DFT results

crystal	space group	case	method	remark	result
W₃Nb₃Ge₂Si	P6̄2m	-	DFT-PBEsol	-	mean atomic volume 16 Å3/atom
Ge5Pb3C6	Cm	-	hybrid DFT (HSE06)	-	ΔH_f 0.8 eV/atom
HgCu₂SiSTeSe₂	Cm	-	r²SCAN+D3(BJ)	doubtful: it includes the strain energy of another functional's geometry	ΔE_mix vs. Cm Cu₂HgSiSSe₃ and Cm Cu₂HgSiSTe₃ 5.138 meV atom⁻¹
V₂CN	P6̄m2	-	optB88-vdW	-	mean atomic volume 10 Å3/atom
Mn₂LaGe₂N	Cmmm	(001)-plane biaxial strain: -2%	HSE03	-	magnetization M 0.0 μ_B/atom
D022 vanadium trialuminide	-	uniaxial [100] strain of +0.8%	DFT-PBEsol	without LO-TO splitting	maximum zone-center phonon frequency (no LO-TO splitting) 388 cm⁻¹
inverse Heusler NiFe₂Si	-	-	optB88-vdW	-	computed band gap E_g 0.0 eV
Y₄S₃O₄	Amm2	-	optB88-vdW	-	conduction-band effective mass 0.37 m₀